Computed values

triclinic Co2GeF8 (P-1) by r2SCAN+U => bulk-to-shear modulus ratio 2.60, longitudinal wave speed c_L 5.16 km/s, speed of sound (transverse waves) 2.60 km/s, Debye velocity 2.92 km/s, θ_Debye 384 K, amorphous limit of the lattice thermal conductivity 1.1 W m⁻¹ K⁻¹
orthorhombic AlNb4 (Fmmm) by r2SCAN meta-GGA (remark: metallic, and in good metals electrons carry most of the heat) => bulk-to-shear modulus ratio 2.84, longitudinal wave speed c_L 5.68 km/s, speed of sound (transverse waves) 2.78 km/s, Debye velocity 3.12 km/s, θ_Debye 357 K, amorphous limit of the lattice thermal conductivity 0.93 W m⁻¹ K⁻¹
orthorhombic Pd3Y2 (Immm) by r2SCAN meta-GGA (remark: metallic, and in good metals electrons carry most of the heat) => bulk-to-shear modulus ratio 3.59, longitudinal wave speed c_L 4.24 km/s, speed of sound (transverse waves) 1.91 km/s, Debye velocity 2.15 km/s, θ_Debye 234 K, amorphous limit of the lattice thermal conductivity 0.60 W m⁻¹ K⁻¹
tetragonal AgCu2Sc3 (P4/mmm) by r2SCAN meta-GGA (remark: metallic, and in good metals electrons carry most of the heat) => bulk-to-shear modulus ratio 2.28, longitudinal wave speed c_L 5.09 km/s, speed of sound (transverse waves) 2.68 km/s, Debye velocity 2.99 km/s, θ_Debye 340 K, amorphous limit of the lattice thermal conductivity 0.85 W m⁻¹ K⁻¹
hexagonal Ti3Zn2O8 (P63mc) by r2SCAN meta-GGA => bulk-to-shear modulus ratio 2.92, longitudinal wave speed c_L 7.12 km/s, speed of sound (transverse waves) 3.45 km/s, Debye velocity 3.88 km/s, θ_Debye 521 K, amorphous limit of the lattice thermal conductivity 1.6 W m⁻¹ K⁻¹
SrRh2O6 (P-31m) by r2SCAN meta-GGA => bulk-to-shear modulus ratio 2.52, longitudinal wave speed c_L 5.48 km/s, speed of sound (transverse waves) 2.79 km/s, Debye velocity 3.13 km/s, θ_Debye 389 K, amorphous limit of the lattice thermal conductivity 1.1 W m⁻¹ K⁻¹
tetragonal Rh9W2Mg (P4/mmm) by r2SCAN meta-GGA (remark: metallic, and in good metals electrons carry most of the heat) => bulk-to-shear modulus ratio 1.78, longitudinal wave speed c_L 5.86 km/s, speed of sound (transverse waves) 3.32 km/s, Debye velocity 3.69 km/s, θ_Debye 454 K, amorphous limit of the lattice thermal conductivity 1.2 W m⁻¹ K⁻¹
orthorhombic AlCaF5 (Immm) by r2SCAN meta-GGA => bulk-to-shear modulus ratio 2.29, longitudinal wave speed c_L 7.05 km/s, speed of sound (transverse waves) 3.70 km/s, Debye velocity 4.14 km/s, θ_Debye 519 K, amorphous limit of the lattice thermal conductivity 1.4 W m⁻¹ K⁻¹
orthorhombic GaPtCaSr (Amm2) by r2SCAN meta-GGA (remark: metallic, and in good metals electrons carry most of the heat) => bulk-to-shear modulus ratio 2.13, longitudinal wave speed c_L 3.23 km/s, speed of sound (transverse waves) 1.74 km/s, Debye velocity 1.94 km/s, θ_Debye 192 K, amorphous limit of the lattice thermal conductivity 0.41 W m⁻¹ K⁻¹
orthorhombic Sn5Cu6Yb3 (Immm) by r2SCAN meta-GGA (remark: metallic, and in good metals electrons carry most of the heat) => bulk-to-shear modulus ratio 1.90, longitudinal wave speed c_L 3.88 km/s, speed of sound (transverse waves) 2.16 km/s, Debye velocity 2.41 km/s, θ_Debye 267 K, amorphous limit of the lattice thermal conductivity 0.63 W m⁻¹ K⁻¹
trigonal ordered Mg0.5Zn0.5Se (P3m1) by r2SCAN+rVV10 => bulk-to-shear modulus ratio 2.76, longitudinal wave speed c_L 4.50 km/s, speed of sound (transverse waves) 2.22 km/s, Debye velocity 2.50 km/s, θ_Debye 257 K, amorphous limit of the lattice thermal conductivity 0.59 W m⁻¹ K⁻¹
tetragonal Pt6PdTi (P4/mmm) by r2SCAN meta-GGA (remark: metallic, and in good metals electrons carry most of the heat) => bulk-to-shear modulus ratio 2.73, longitudinal wave speed c_L 4.56 km/s, speed of sound (transverse waves) 2.26 km/s, Debye velocity 2.54 km/s, θ_Debye 306 K, amorphous limit of the lattice thermal conductivity 0.83 W m⁻¹ K⁻¹